{"formula": "AlH(N(CH3)2)2 adsorbed on Al-terminated γ-TiAl(110)", "xc": "rev-vdW-DF2", "intramolecular Al–H bond length of the adsorbed species [Å]": 1.76}
{"formula": "AlH(CH₃)Cl/θ-CuAl₂(001) (Al-terminated)", "xc": "rev-vdW-DF2", "intramolecular Al–H bond length of the adsorbed species [Å]": 1.75}
{"formula": "AlHCp adsorbed on Al/Rh-terminated RhAl(110)", "xc": "rev-vdW-DF2", "remark": "some starts fell apart, so it may be short-lived", "intramolecular Al–H bond length of the adsorbed species [Å]": 1.60}